First-principles data

harmonic transition-state theory on r2SCAN+rVV10//rev-vdW-DF2 run on reaction Ir(MeCp)(cod)* → Ir(cyclo[CCH2CH2CHCHCH2CH2CH])(MeCp)* + H* on Ir(111) precovered with 5.0 O per nm², 1.61 nm² cell, cod: 1,5-cyclooctadiene (remark: the same calculation in rev-vdW-DF2 missed its lab check on clean surfaces' barriers; any barrier to entering the layer is left out) finished: log10 of the reactive uptake coefficient at 300 °C, excluding site blocking by the layer = 0.0
harmonic transition-state theory on r2SCAN+rVV10//rev-vdW-DF2 run on reaction H2* → 2 H* on Ni/Si-terminated NiSi(111) precovered with 1.9 (EtCp) per nm², 1.54 nm² cell (remark: the same calculation in rev-vdW-DF2 missed its lab check on clean surfaces' barriers; any barrier to entering the layer is left out) finished: log10 of the reactive uptake coefficient at 300 °C, excluding site blocking by the layer = -2.9
harmonic transition-state theory on rev-vdW-DF2 run on Mo(CH2CHCH2)4* → Mo(CH2CHCH2)3* + CH2CHCH2* on Mo(110) precovered with 11.4 H atoms/nm², 1.75 nm² cell (remark: this method missed its lab check on clean surfaces' barriers; any barrier to entering the layer is left out; may be too fast, as any rise to the separated fragments isn't counted) finished: log10 of the reactive uptake coefficient at 300 °C, excluding site blocking by the layer = 0.0
harmonic transition-state theory on RPBE//rev-vdW-DF2 run on the reaction Ru(CH2CHCHCH2)(PhEt)* → Ru(CH2CHCHCH2)* + PhEt* on Ru(0001) precovered with 7.5 O per nm², 1.59 nm² cell, PhEt: ethylbenzene (remark: the saddle is mainly another motion than the bond's breaking; may be too fast, as any rise to the separated fragments isn't counted) finished: log10 of the reactive uptake coefficient at 300 °C, excluding site blocking by the layer = -13.0
harmonic transition-state theory on rev-vdW-DF2 run on dissociation of adsorbed SiH4 into adsorbed SiH3 and H on the Nb-covered, Si-terminated NbSi2(10-12) surface (16.9 Nb nm⁻²), 1.53 nm² cell (remark: this method missed its lab check on clean surfaces' barriers; the surface itself rearranges; counts from the reactant's rearranged layer; the layer is metastable) finished: log10 γ at 300 °C, γ = reaction probability per gas-surface collision = 0.0
harmonic transition-state theory on RPBE//rev-vdW-DF2 run on the reaction SiCl4* → SiCl3* + Cl* on Si-terminated tetragonal WSi2(112) precovered with 4.8 Cl per nm², 1.24 nm² cell (remark: the barrier may be too high, as the path starts above the reactants' lowest state; the surface itself rearranges; the layer rearranges into a higher form than its reference, and a lower one may exist) finished: log10 of the reactive uptake coefficient at 300 °C, excluding site blocking by the layer = -31.8
harmonic transition-state theory on r2SCAN+rVV10//rev-vdW-DF2 run on F loss from MoF5* to give MoF4* and F* on the Si-terminated (112) facet of tetragonal-phase MoSi2 already carrying 19.4 Mo adatoms per nm², 1.24 nm² cell (remark: the same calculation in rev-vdW-DF2 missed its lab check on clean surfaces' barriers; the surface itself rearranges; the barrier may be far too high, as the top wasn't joined to the reactant; no saddle, as the path falls straight to the products; may be too fast, as any rise to the separated fragments isn't counted; further bonds break past the saddle) finished: log10 γ at 300 °C, γ = reaction probability per gas-surface collision = 0.0
harmonic transition-state theory on rev-vdW-DF2 run on SiF3N(CH3)2* ⟶ SiF2N(CH3)2* + F* at the Si-terminated (011) facet of RhSi (MnP structure type, lattice constants b < a < c) (remark: this method missed its lab check on barriers; the saddle is mainly another motion than the bond's breaking) finished: log10 γ at 300 °C, γ = reaction probability per gas-surface collision = -0.6
harmonic transition-state theory on r2SCAN+rVV10//rev-vdW-DF2 run on the reaction AlI3* → AlI2* + I* on Al/Rh-terminated RhAl(110) precovered with 11.9 F per nm², 1.01 nm² cell (remark: the same calculation in rev-vdW-DF2 missed its lab check on clean surfaces' barriers; the layer has a lower arrangement that the search missed; the saddle has no imaginary mode on a rigid slab; the surface itself rearranges; counts from the reactant's rearranged layer; may include a further rebuilding of the surface; any barrier to entering the layer is left out; may be too fast, as any rise to the separated fragments isn't counted) finished: log10 of the reactive uptake coefficient at 300 °C, excluding site blocking by the layer = 0.0
harmonic transition-state theory on r2SCAN+rVV10//rev-vdW-DF2 run on reaction Ni(Me-amd)2* → Ni(CH3NC(CH3)NCH2)(Me-amd)* + H* on Al/Ni-terminated NiAl(110) precovered with 21.9 Ni per nm², 1.64 nm² cell, Me-amd: N,N'-dimethylacetamidinate (remark: the same calculation in rev-vdW-DF2 missed its lab check on clean surfaces' barriers; may include the slab's own magnetism; the program warned about an electronic state; may be too fast, as any rise to the separated fragments isn't counted) finished: log10 γ at 300 °C, γ = reaction probability per gas-surface collision = 0.0
harmonic transition-state theory on r2SCAN+rVV10//rev-vdW-DF2 run on the reaction TaI5* → TaI4* + I* on Si-terminated TaSi2(10-12) precovered with 6.5 CH3 per nm², 1.53 nm² cell (remark: the same calculation in rev-vdW-DF2 missed its lab check on clean surfaces' barriers; the surface itself rearranges; any barrier to entering the layer is left out; may be too fast, as any rise to the separated fragments isn't counted) finished: log10 of the reactive uptake coefficient at 300 °C, excluding site blocking by the layer = 0.0
harmonic transition-state theory on RPBE//rev-vdW-DF2 run on Al(CH3)2Cp(ads) → Al(CH3)Cp(ads) + CH3(ads) on RuAl(110) with mixed Al/Ru termination (remark: no saddle was found on the path) finished: log10 γ at 300 °C, γ = reaction probability per gas-surface collision = 0.0
harmonic transition-state theory on RPBE//rev-vdW-DF2 run on the reaction Al(CH3)3* → Al(CH3)2* + CH3* on Al/Ir-terminated IrAl(110) precovered with 9.8 F per nm², 1.02 nm² cell (remark: the layer has a lower arrangement that the search missed; the surface itself rearranges; the layer rearranges into a higher form than its reference, and a lower one may exist; the search may have missed a lower arrangement of the layer; may include a further rebuilding of the surface; an earlier saddle may be higher) finished: log10 of the reactive uptake coefficient at 300 °C, excluding site blocking by the layer = -1.5
harmonic transition-state theory on RPBE//rev-vdW-DF2 run on reaction CoCp(CO)2* → CoCp(CO)* + CO* on Co/Si-terminated CoSi(100) precovered with 5.1 I per nm², 1.56 nm² cell (remark: may be too fast, as any rise to the separated fragments isn't counted) finished: log10 of the reactive uptake coefficient at 300 °C, excluding site blocking by the layer = -29.3
harmonic transition-state theory on RPBE//rev-vdW-DF2 run on the reaction Si3H8* → SiH3SiH2SiH2* + H* on Si-terminated C54-TiSi2(111) precovered with 10.3 CH3 per nm², 1.36 nm² cell (remark: the layer has a lower arrangement that the search missed; the surface itself rearranges; the layer rearranges into a lower form than its reference; may include a further rebuilding of the surface; the barrier may be too low, as DFT didn't follow the whole path) finished: log10 of the reactive uptake coefficient at 300 °C, excluding site blocking by the layer = -25.2
harmonic transition-state theory on r2SCAN+rVV10//rev-vdW-DF2 run on SiH3N(CH3)2* scission to SiH2N(CH3)2* + H* on Si-terminated PtSi (011) (axis convention b < a < c) precovered by 17.7 Pt nm⁻², 1.58 nm² cell (remark: the same calculation in rev-vdW-DF2 missed its lab check on clean surfaces' barriers; the saddle has no imaginary mode on a rigid slab; may be too fast, as any rise to the separated fragments isn't counted) finished: log10 γ at 300 °C, γ = reaction probability per gas-surface collision = 0.0
harmonic transition-state theory on r2SCAN+rVV10//rev-vdW-DF2 run on (CH3)2NNH2* → N(CH3)2* + NH2* on the Rh(111) surface with 1.9 (EtCp) nm⁻² preadsorbed, 1.57 nm² cell (remark: the same calculation in rev-vdW-DF2 missed its lab check on clean surfaces' barriers; any barrier to entering the layer is left out; the slab's lower magnetic state isn't used; may be too fast, as any rise to the separated fragments isn't counted) finished: log10 of the reactive uptake coefficient at 300 °C, excluding site blocking by the layer = 0.0
harmonic transition-state theory on rev-vdW-DF2 run on the reaction TiF4* → TiF3* + F* on Al-terminated γ-TiAl(110) precovered with 8.8 CH3 per nm², 1.37 nm² cell (remark: this method missed its lab check on clean surfaces' barriers; the layer has a lower arrangement that the search missed; the barrier may be too high, as the path starts above the reactants' lowest state; the surface itself rearranges; the layer rearranges into a higher form than its reference, and a lower one may exist; the search may have missed a lower arrangement of the layer; may include a further rebuilding of the surface; the layer is metastable; any barrier to entering the layer is left out; may be too fast, as any rise to the separated fragments isn't counted) finished: log10 of the reactive uptake coefficient at 300 °C, excluding site blocking by the layer = -1.9